Calculated properties

Ag2CdGeS3Te (space group Pc) by HSE -> volume per atom 25 Å³ per atom
Li7Au2 (space group P-31m, No. 162) by GGA-PBEsol -> volume per atom 16 Å³ per atom
HfZr7Si8 (space group Cm, No. 8) by r²SCAN -> volume per atom 18 Å³ per atom
Y2Co5P2 (space group P4/mmm, No. 123) by HSE (remark: doubtful: it relaxed to a cell whose proportions differ from the given one's by over 8%) -> volume per atom 15 Å³ per atom
UFe4C4 (space group I4/m, No. 87) by SevenNet-0 (machine-learned potential) -> volume per atom 10 Å³ per atom
Cu2CdSiTe4 (space group Ama2, No. 40) by GGA-PBEsol -> volume per atom 27 Å³ per atom
In5P2Bi2Sb (space group C2, No. 5), -1.5% biaxial strain parallel to (001) by SG4 -> volume per atom 31 Å³ per atom
In3Y4BN8 (space group P3m1, No. 156) by PET-OMAD-S (machine-learned potential) -> volume per atom 16 Å³ per atom